Au₂CaMg₃ [Pmc2₁] by DFT-r2SCAN → spectral width of the hyperbolic regime 0.00 eV, average interband dielectric loss factor ε″ over the 800–2500 nm band 37
PtSc₆Se₂ [P6̄2m] by DFT-r2SCAN → spectral width of the hyperbolic regime 0.00 eV, average interband dielectric loss factor ε″ over the 800–2500 nm band 32
SrIn [I4/mmm] by DFT-r2SCAN → spectral width of the hyperbolic regime 0.08 eV, average interband dielectric loss factor ε″ over the 800–2500 nm band 31
Ca₃Mg₄Pt₄ [Immm] by DFT-r2SCAN → spectral width of the hyperbolic regime 0.00 eV, average interband dielectric loss factor ε″ over the 800–2500 nm band 37
AuIn₃Zr₁₂ [P4/mmm] by DFT-r2SCAN → spectral width of the hyperbolic regime 0.00 eV, average interband dielectric loss factor ε″ over the 800–2500 nm band 52
AgCu₄Ga₃La₂ [P4̄m2] by DFT-r2SCAN → spectral width of the hyperbolic regime 0.00 eV, average interband dielectric loss factor ε″ over the 800–2500 nm band 41
Mg2Ag2Al [Immm] by DFT-r2SCAN → spectral width of the hyperbolic regime 0.00 eV, average interband dielectric loss factor ε″ over the 800–2500 nm band 34
Zr8RhPd3 [P4/mmm] by DFT-r2SCAN → spectral width of the hyperbolic regime 0.00 eV, average interband dielectric loss factor ε″ over the 800–2500 nm band 37
Ca3Pd3Au [Cmcm] by DFT-r2SCAN → spectral width of the hyperbolic regime 0.00 eV, average interband dielectric loss factor ε″ over the 800–2500 nm band 30
Ga₃Ir₄Sr₂Zn [P4̄m2] by DFT-r2SCAN → spectral width of the hyperbolic regime 0.00 eV, average interband dielectric loss factor ε″ over the 800–2500 nm band 34
Pd₄Sc₅Sn [P4/mmm] by DFT-r2SCAN → spectral width of the hyperbolic regime 0.00 eV, average interband dielectric loss factor ε″ over the 800–2500 nm band 28
Ba2Pd7Al12 [P-6] by DFT-r2SCAN → spectral width of the hyperbolic regime 0.00 eV, average interband dielectric loss factor ε″ over the 800–2500 nm band 36
Ca₅Mg₂Ni₂ [Cmce] by DFT-r2SCAN → spectral width of the hyperbolic regime 0.00 eV, average interband dielectric loss factor ε″ over the 800–2500 nm band 37
Hf3Zr5N2 [Ibam] by DFT-r2SCAN → spectral width of the hyperbolic regime 0.00 eV, average interband dielectric loss factor ε″ over the 800–2500 nm band 43
In₇MgSr₂ [P4̄m2] by DFT-r2SCAN → spectral width of the hyperbolic regime 0.08 eV, average interband dielectric loss factor ε″ over the 800–2500 nm band 25
Ba₂Pt [P3̄m1] by r²SCAN+rVV10 → spectral width of the hyperbolic regime 0.00 eV, average interband dielectric loss factor ε″ over the 800–2500 nm band 17
AlAu₂Ca₂Mg₃ [Cm] by DFT-r2SCAN → spectral width of the hyperbolic regime 0.00 eV, average interband dielectric loss factor ε″ over the 800–2500 nm band 39
CaRhSr₂ [Cmcm] by r²SCAN+rVV10 → spectral width of the hyperbolic regime 0.00 eV, average interband dielectric loss factor ε″ over the 800–2500 nm band 26
Au₆Ga₂Sb [C2/m] by DFT-r2SCAN → spectral width of the hyperbolic regime 0.00 eV, average interband dielectric loss factor ε″ over the 800–2500 nm band 69
NbRhTaV [P4mm] by DFT-r2SCAN → spectral width of the hyperbolic regime 0.00 eV, average interband dielectric loss factor ε″ over the 800–2500 nm band 58
PdPt₆Zn₂ [C2/m] by DFT-r2SCAN → spectral width of the hyperbolic regime 0.00 eV, average interband dielectric loss factor ε″ over the 800–2500 nm band 49
V5MoSb2 [P-4m2] by DFT-r2SCAN → spectral width of the hyperbolic regime 0.00 eV, average interband dielectric loss factor ε″ over the 800–2500 nm band 45
P₃Pd₄Sr₂ [I4̄m2] by DFT-r2SCAN → spectral width of the hyperbolic regime 0.00 eV, average interband dielectric loss factor ε″ over the 800–2500 nm band 22
Al₃Au₂Sr₃ [Cmcm] by DFT-r2SCAN → spectral width of the hyperbolic regime 0.00 eV, average interband dielectric loss factor ε″ over the 800–2500 nm band 32
SrRh4Sb2 [P42/mnm] by DFT-r2SCAN → spectral width of the hyperbolic regime 0.00 eV, average interband dielectric loss factor ε″ over the 800–2500 nm band 34
Ca₄Ga₃ [R3̄m] by DFT-r2SCAN → spectral width of the hyperbolic regime 0.00 eV, average interband dielectric loss factor ε″ over the 800–2500 nm band 35
Pb₂TcTh₆ [P6̄2m] by DFT-r2SCAN → spectral width of the hyperbolic regime 0.00 eV, average interband dielectric loss factor ε″ over the 800–2500 nm band 68
Ta5Mo4 [P-3m1] by DFT-r2SCAN → spectral width of the hyperbolic regime 0.00 eV, average interband dielectric loss factor ε″ over the 800–2500 nm band 34
As₂CuSr [P4/nmm] by DFT-r2SCAN → spectral width of the hyperbolic regime 1.39 eV, average interband dielectric loss factor ε″ over the 800–2500 nm band 15
LaMg₄Ru [Pmma] by DFT-r2SCAN → spectral width of the hyperbolic regime 0.00 eV, average interband dielectric loss factor ε″ over the 800–2500 nm band 37
Zr5Al [P-62m] by DFT-r2SCAN → spectral width of the hyperbolic regime 0.00 eV, average interband dielectric loss factor ε″ over the 800–2500 nm band 55
PdRhSi₂Y [I4̄m2] by DFT-r2SCAN → spectral width of the hyperbolic regime 0.00 eV, average interband dielectric loss factor ε″ over the 800–2500 nm band 37